First-principles data

At the GGA-PBEsol level, NbIr<sub>2</sub>Co in Amm2 (remark: without LO-TO splitting) shows a highest-frequency Γ mode without LO–TO splitting of 246 cm-1. According to GGA-PBEsol, B<sub>2</sub>Al<sub>2</sub>P<sub>3</sub>Sb in Cm (remark: doubtful) has a m<sub>e</sub>* of 0.38 mₑ. According to r²SCAN, CuAlOSe in P4/nmm (remark: doubtful: it includes the strain energy of another functional's geometry) has a heat of formation of -1.25 eV per atom. At the vdW-DF level, L12 NbRu<sub>3</sub> shows an electronic density of states near the Fermi level (within about 0.2 eV) of 1.137 states/eV per atom and a Fermi-surface average of v<sub>F</sub> of 4.782 10⁵ m/s. At the GGA-PBEsol level, Mg2Nb2O7 in C2/m shows a mean atomic volume of 13.4 Å3/atom. At the r²SCAN level, AgAu<sub>2</sub>Pb in Cmc2<sub>1</sub> (remark: doubtful: it relaxed to a cell whose proportions differ from the given one's by over 8%) shows a mean atomic volume of 21.3 Å3/atom. At the GGA-PBEsol level, NiGaSe<sub>2</sub> in P-4m2 shows an electronic density of states near the Fermi level (within about 0.2 eV) of 0.643 states/eV per atom, a Fermi-surface average of v<sub>F</sub> of 3.095 10⁵ m/s, a Hill-averaged shear modulus G<sub>H</sub> of 23.90 GPa, an E<sub>VRH</sub> of 64.86 GPa, a c<sub>11</sub> of 99.34 GPa and a c<sub>12</sub> of 55.21 GPa. According to r²SCAN, InGa<sub>2</sub>Al<sub>4</sub>N<sub>7</sub> in R3m has a m<sub>h</sub>* (harmonic average over directions) of 0.777 mₑ.